Computed values

Formula & System & Method & Calcium–sulfuryl O bond length [Å] & Distance from Ca to the nearest coordinated water oxygen [Å] & Longest Ca–O(H2O) bond [Å] \\
\hline
[Ca(SO4)(H2O)7](aq) & square antiprismatic, singlet, ligand bound by 1 sulfuryl O; ligand, in any protonation state: sulfate & B3LYP-D4/C-PCM with no outer waters & 2.436 & 2.449 & 2.529 \\